rVV10 run on Cd3S2Se (Immm) finished: energy of formation = -0.59 eV/atom
MS1 run on LaNiO3 (R-3c) (remark: doubtful: it includes the strain energy of another functional's geometry) finished: energy of formation = -2.37 eV/atom